[r2SCAN+rVV10] Au3KS2 in P-3m1, trigonal: distance to the next valence band = 0.00 eV
[DFT (r2SCAN)] PtGeTe in P213, cubic: distance to the next valence band = 0.52 eV
[r2SCAN+rVV10] AuLiCs2Cl6 in I4/mmm, tetragonal: distance to the next valence band = 0.00 eV
[r2SCAN+rVV10] Hf2Cs3P5S18 in Cc, monoclinic: distance to the next valence band = 0.00 eV
[r2SCAN+rVV10] Ho2GeI2 in R-3m, rhombohedral: distance to the next valence band = 0.00 eV
[r2SCAN+rVV10] CdAg2Na2Br6 in C2/m, monoclinic: distance to the next valence band = 0.02 eV
[r2SCAN+rVV10] KCsSiTeS2 in C2/m, monoclinic: distance to the next valence band = 0.22 eV
[DFT (r2SCAN)] Cr2LaRbO8 in P4/nnc, tetragonal: distance to the next valence band = 0.00 eV
[r2SCAN+rVV10] Rb2Na2P2Se6 in C2/m: distance to the next valence band = 0.26 eV
[r2SCAN+rVV10] Ba11InAs9 in Iba2: distance to the next valence band = 0.12 eV
[r2SCAN+rVV10] Na2LiBr3 in C2/m: distance to the next valence band = 0.00 eV
[r2SCAN+rVV10] C5H11N3S in P21/c: distance to the next valence band = 0.00 eV
[r2SCAN+rVV10] Hg3Ta2SO4F10 in Fdd2, orthorhombic: distance to the next valence band = 0.01 eV
[r2SCAN+rVV10] C13H15FN2O2 in C2/c, monoclinic: distance to the next valence band = 0.02 eV
[r2SCAN+rVV10] ordered Cs0.4Li0.6Br in C2/m, monoclinic: distance to the next valence band = 0.13 eV
[r2SCAN+rVV10] C8H12N2O6 in P21, monoclinic: distance to the next valence band = 0.00 eV
[r2SCAN+rVV10] Al2Rb4S5 in Pna21, orthorhombic: distance to the next valence band = 0.00 eV
[DFT (r2SCAN)] Ba3TeO6 in R-3, rhombohedral: distance to the next valence band = 0.09 eV
[r2SCAN+rVV10] C5H9N2O8Tm in C2221, orthorhombic: distance to the next valence band = 0.02 eV
[DFT (r2SCAN)] CaMgNiH4 in P213: distance to the next valence band = 0.00 eV
[r2SCAN+rVV10] TiHSeCl in R3m, rhombohedral: distance to the next valence band = 0.54 eV
[r2SCAN+rVV10] YBrF2 in R-3m: distance to the next valence band = 0.00 eV
[r2SCAN+rVV10] C7H15NO4 in P21: distance to the next valence band = 0.00 eV
[DFT (r2SCAN)] KGaSn2F8 in P-1: distance to the next valence band = 0.71 eV
[DFT (r2SCAN)] SnZn2K4Ge in Amm2, orthorhombic: distance to the next valence band = 0.65 eV
[r2SCAN+rVV10] K5OI2Br in Immm, orthorhombic: distance to the next valence band = 0.34 eV
[DFT (r2SCAN)] WHfK2O6 in Fm-3m, cubic: distance to the next valence band = 0.00 eV
[DFT (r2SCAN)] IrLiCs2F6 in Fm-3m, cubic: distance to the next valence band = 0.00 eV
[DFT (r2SCAN)] Na2ZnGeO4 in Pc: distance to the next valence band = 0.00 eV
[DFT (r2SCAN)] RaSrTa2O7 in Immm: distance to the next valence band = 0.01 eV
[DFT (r2SCAN)] CrAcO4F in C2/m, monoclinic: distance to the next valence band = 0.14 eV
[r2SCAN+rVV10] AuCs3S2 in R-3c, rhombohedral: distance to the next valence band = 0.00 eV